First-principles data

Calculations on Ta<sub>2</sub>WPt [Ama2, no. 40] with TPSS (remark: doubtful: it includes the strain energy of another functional's geometry) yield an excess enthalpy over a mechanical mixture of Pm-3n W<sub>3</sub>Pt and Pm-3n Ta<sub>3</sub>Pt of -5.691 meV atom⁻¹.